Compound  Case  Method  Remark  0 K thermochemical threshold energy [eV]
POBr⁻ formation by electron attachment to gas-phase PO2Br with loss of a neutral oxygen atom  -  r2SCAN-D4//ωB97X-D3(BJ)  not checked against measurements  3.40
ScH2⁺ + OH⁻ channel in the electron-impact ion-pair dissociation of gas-phase ScH2(OH)  -  r2SCAN-D4//ωB97X-D3(BJ)  not checked against measurements; a ground state's spin is unsure  10.60
LaCl2⁺ + NCO⁻ channel in the electron-impact ion-pair dissociation of gas-phase LaCl2(NCO)  -  ωB97M-V//ωB97X-D3(BJ)  not checked against measurements  7.68
gas-phase dissociative ionization e⁻ + Ti(NEt2)2 → Ti(NEt2) + NEt2⁺ (rearranged) + 2 e⁻  -  PBE0-D3(BJ)//ωB97X-D3(BJ)  not checked against measurements; a ground state's spin is unsure  8.59
gas-phase dissociative ionization e⁻ + ZrCp(NH2) → ZrCp + NH2⁺ + 2 e⁻  -  PBE0-D3(BJ)//ωB97X-D3(BJ)  not checked against measurements; a ground state's spin is unsure  15.32
gas-phase dissociative ionization e⁻ + SnMe2(SiH3) → SnMe(SiH3) + CH3⁺ + 2 e⁻  -  r2SCAN-D4//ωB97X-D3(BJ)  not checked against measurements  11.91
the gas-phase dissociative ionization e⁻ + AlMe(NHMe) → Al(NHMe) + CH3⁺ + 2 e⁻  -  PBE0-D3(BJ)//ωB97X-D3(BJ)  not checked against measurements  11.77
reaction BCl2(AsH3)(g) + e⁻ → BCl(AsH3)⁻(g, rearranged) + Cl(g)  -  B2GP-PLYP-D3(BJ)//ωB97X-D3(BJ)  not checked against measurements  0.72
the gas-phase dissociative electron attachment e⁻ + SiMe3(nBu) → SiMe2(nBu)⁻ + CH3  -  B2GP-PLYP-D3(BJ)//ωB97X-D3(BJ)  not checked against measurements  3.01
gas-phase dissociative electron attachment e⁻ + InMeF → InMe⁻ + F  -  B2GP-PLYP-D3(BJ)//ωB97X-D3(BJ)  not checked against measurements  3.49
gas-phase dissociative ionization e⁻ + ZnMe2(SMe2) → ZnMe2⁺ + Me2S + 2 e⁻  -  ωB97M-V//ωB97X-D3(BJ)  not checked against measurements  9.25
gas-phase dissociative electron attachment e⁻ + Sn(CH2Ph)Cl3 → SnCl3 + CH2Ph⁻  -  r2SCAN-D4//ωB97X-D3(BJ)  not checked against measurements  1.30
the gas-phase dissociative electron attachment e⁻ + PCl2(NCO) → PCl(NCO)⁻ + Cl  -  CCSD(T)//ωB97X-D3(BJ)  not checked against measurements  1.53
gas-phase dissociative ionization e⁻ + In(OiPr) → In⁺ + OiPr + 2 e⁻  -  r2SCAN-D4//ωB97X-D3(BJ)  not checked against measurements  9.28
the gas-phase dissociative ionization e⁻ + Co(SiCl3)(CO)4 → Co(SiCl3)(CO)3 + CO⁺ + 2 e⁻  -  r2SCAN-D4//ωB97X-D3(BJ)  not checked against measurements; the double hybrid and the other functionals disagree  15.56
IrF⁺ + NH2 + 2e⁻ channel in electron ionization of gas-phase IrF(NH2)  -  B2GP-PLYP-D3(BJ)//ωB97X-D3(BJ)  not checked against measurements; a ground state's spin is unsure; spin-contaminated  13.16
gas-phase dissociative ionization e⁻ + MgH(OEt) → Mg(OEt) + H⁺ + 2 e⁻  -  CCSD(T)//ωB97X-D3(BJ)  not checked against measurements  16.57
gas-phase dissociative ionization e⁻ + Si(SiMe3)Cl2 → Si(SiMe3)Cl⁺ + Cl + 2 e⁻  -  PBE0-D3(BJ)//ωB97X-D3(BJ)  not checked against measurements  11.12
electron-impact ion-pair formation of Ag⁺ and S⁻ from gas-phase AgS  -  PBE0-D3(BJ)//ωB97X-D3(BJ)  not checked against measurements  7.86
gas-phase ion-pair formation e⁻ + GeH2(NCMe) → GeH2⁻ + MeCN⁺ + e⁻  NCMe: acetonitrile  CCSD(T)//ωB97X-D3(BJ)  not checked against measurements  11.71
gas-phase dissociative ionization e⁻ + MoMeF4 → MoMeF3⁺ + F + 2 e⁻  -  ωB97M-V//ωB97X-D3(BJ)  not checked against measurements  12.86
gas-phase dissociative electron attachment e⁻ + Mg(OH)(OtBu) → Mg(OH) + OtBu⁻  -  ωB97M-V//ωB97X-D3(BJ)  not checked against measurements  2.39
gas-phase dissociative electron attachment e⁻ + SbCl2(OEt) → SbCl2⁻ + OEt  -  PBE0-D3(BJ)//ωB97X-D3(BJ)  not checked against measurements; a ground state's spin is unsure; a structure keeps a stray imaginary mode  1.13
reaction GaH(AsH3)(g) + e⁻ → GaH⁻(g) + AsH3⁺(g) + e⁻  -  ωB97M-V//ωB97X-D3(BJ)  not checked against measurements  9.81
dissociative ionization channel e⁻ + In(O2CH) → O2CH⁺ + In + 2e⁻ (gas phase, rearranged cation)  -  r2SCAN-D4//ωB97X-D3(BJ)  not checked against measurements  12.05
the gas-phase ion-pair formation e⁻ + SeCl(NCO) → Se(NCO)⁺ + Cl⁻ + e⁻  -  PBE0-D3(BJ)//ωB97X-D3(BJ)  not checked against measurements  7.98
gas-phase dissociative electron attachment e⁻ + Ta(O)H(OiPr)2 → TaH(OiPr)2 + O⁻  -  ωB97M-V//ωB97X-D3(BJ)  not checked against measurements; a ground state's spin is unsure  6.89
reaction RuH2(CO)3(g) + e⁻ → RuH2(CO)2⁻(g) + CO⁺(g) + e⁻  -  PBE0-D3(BJ)//ωB97X-D3(BJ)  not checked against measurements  14.18
dissociative electron attachment to gas-phase SO2(OH) producing SO2⁻ and OH  -  r2SCAN-D4//ωB97X-D3(BJ)  not checked against measurements  0.13
gas-phase dissociative ionization e⁻ + InMe3(py) → InMe2(py)⁺ + CH3 + 2 e⁻  py: pyridine  ωB97M-V//ωB97X-D3(BJ)  not checked against measurements  7.56
dissociative electron ionisation of an isolated NbH2 molecule giving neutral NbH, H⁺ and 2 outgoing electrons  -  CCSD(T)//ωB97X-D3(BJ)  not checked against measurements  16.32
gas-phase DEA reaction POI2 + e⁻ → PI2 + O⁻  -  r2SCAN-D4//ωB97X-D3(BJ)  not checked against measurements  3.55